Sr3HfFeRuO9 in P3m1 | mBEEF | density of states within about 0.4 eV of the Fermi level: 0.193 states/eV per atom | spin polarisation near the Fermi level: -96.58 % | largest spin moment on one atom: 1.665 μB
trigonal Si₆C₅Sn in P3m1 | LDA (VWN) | density of states within about 0.4 eV of the Fermi level: 0.249 states/eV per atom
trigonal NbMo₃Se₇Te in P3m1 | r2SCAN+rVV10 | density of states within about 0.4 eV of the Fermi level: 0.252 states/eV per atom
orthorhombic Nb₃W₆Ta₂Mo in Immm, at 4.5 GPa | PBEsol | density of states within about 0.4 eV of the Fermi level: 0.550 states/eV per atom
AuSbAs in P213, at 4 GPa | PBEsol | density of states within about 0.4 eV of the Fermi level: 0.379 states/eV per atom
tetragonal FePd₂Zn in I4/mmm, spins up-up-down-down | rVV10 | density of states within about 0.4 eV of the Fermi level: 0.762 states/eV per atom | largest spin moment on one atom: 3.103 μB
orthorhombic Pd₅AuCu₈ in Amm2, at 2.5 GPa | PBEsol (remark: doubtful: it relaxed to a cell whose proportions differ from the given one's by over 8%) | density of states within about 0.4 eV of the Fermi level: 0.437 states/eV per atom
monoclinic H₄FeO₂Br₂ in C2/m, spins 90° spiral | PBEsol | density of states within about 0.4 eV of the Fermi level: 0.321 states/eV per atom | largest spin moment on one atom: 3.496 μB | energy relative to the parallel start: -0.563 meV per Fe atom
trigonal V₄SeTe₇ in P3m1 | LDA | density of states within about 0.4 eV of the Fermi level: 0.680 states/eV per atom | spin polarisation near the Fermi level: -12.22 % | largest spin moment on one atom: 0.772 μB
hexagonal Mo₃GaC₂ in P6₃/mmc | r2SCAN | density of states within about 0.4 eV of the Fermi level: 0.654 states/eV per atom
IrCu11 in P-62m, +3% biaxial strain in the (11-20) plane, other dimensions held | PBEsol | density of states within about 0.4 eV of the Fermi level: 0.446 states/eV per atom | energy relative to the unstrained cell: 22.25 meV/atom | mean in-plane stress, positive in tension: 9.919 GPa
orthorhombic Ni₃HgAlGa in Pmmm, +1% biaxial strain in the (001) plane | PBEsol | density of states within about 0.4 eV of the Fermi level: 0.486 states/eV per atom | energy relative to the unstrained cell: 1.388 meV/atom | mean in-plane stress, positive in tension: 1.750 GPa
trigonal NbMo₃Se₆Te₂ in P3m1 | LAK | density of states within about 0.4 eV of the Fermi level: 0.256 states/eV per atom
triclinic Pt₆Cu₈SnPb in P1̄, -1.5% biaxial strain in the (001) plane, other dimensions held | r2SCAN | density of states within about 0.4 eV of the Fermi level: 0.314 states/eV per atom | energy relative to the unstrained cell: 8.044 meV/atom | mean in-plane stress, positive in tension: -6.251 GPa
cubic Ca₆TaSO₇ in F4̄3m | PBEsol | density of states within about 0.4 eV of the Fermi level: 0.278 states/eV per atom | shear modulus (Hill average): 60.52 GPa | Young's modulus (Hill average): 149.2 GPa | elastic constant C11: 187.6 GPa | elastic constant C12: 45.81 GPa | elastic constant C44: 54.43 GPa
monoclinic Hf₃TiRh₄Si₄ in Cc | HSE06 | density of states within about 0.4 eV of the Fermi level: 0.496 states/eV per atom